First-principles data

We ran r2SCAN ΔSCF on O_Ge in diamond-cubic Ge (at the measured lattice, charge -2, atom: Ge with 1 O at 1.83 Å and 3 Ge at 2.44 to 2.56 Å, 1.8 Å from the defect) (remark: such values missed their lab check; one k-point can split like atoms by about 0.3 eV; it made Ge-O's shifts about four times too small) and found that its Ge 2p XPS chemical shift relative to the defect-free host is 0.15 eV.